| Compound | Space group | Functional | Result | measured |
|---|---|---|---|---|
| normal spinel magnesium aluminum oxide | - | PBE0@PBE | theoretical minimum direct band gap 7.808 eV | - |
| rocksalt cesium bromide | - | DFT (PBEsol) | density 3.787 g/cc; avg. NN distance r<sub>NN</sub> 3.600 Å; a-axis lattice constant 7.200 Å; ⟨d⟩ from the Br site to its 6 NNs 3.600 Å | a = 7.23 Å (β, rock-salt); CsBr (Pm-3m): density = 4.456 g/cm³ (single crystal, 298 K) |
| SrRu<sub>2</sub>P<sub>2</sub> | No. 139 | DFT (PBEsol) | bulk modulus B 95 GPa | - |
| ordered In<sub>0.5</sub>Ga<sub>0.5</sub>N | No. 156 | LDA (VWN) | hole eff. mass (directional harmonic avg.) 0.166 m_e | - |